First-principles data

transition-state theory on r2SCAN+rVV10 predicts that the reaction O-H* + Ru(EtCp)2 → O-Ru(EtCp)* + EtCpH (Ru(EtCp)2 = bis(ethylcyclopentadienyl)ruthenium) at a full inhibitor layer of 1,2,4-triazole (bound by triazole + OH* → C2H2N3* + H2O; 3.4 per nm²) on amorphous SiO2 with 4.1 OH per 100 Å² of surface (lateral cell area 1.45 nm², under 10 Pa of gas) (remark: not checked against measurements; from a constrained structure, not a true saddle; one patch of a glass that a learned potential made; the final products' energy is unknown; the slab has a lower form; with estimated vibrations) has a log10 of the net rate per site in s⁻¹, ignoring competing reactions (150 °C) of -67.6, a log10 of the net rate per site in s⁻¹, ignoring competing reactions (250 °C) of -55.3 and a log10 of the net rate per site in s⁻¹, ignoring competing reactions (350 °C) of -46.9.